At the LDA level, HfMoO5 [C2/m] (Cm order with 86% unlike pairs) (remark: doubtful: it includes the strain energy of another functional's geometry) shows a total energy with respect to the Pm-ordered phase of -68.81 meV/atom.